Simulation summary

KRb2CsF4 [Imm2, no. 44] was studied in PBE0, where its calculated min. direct gap equals 7.477 eV.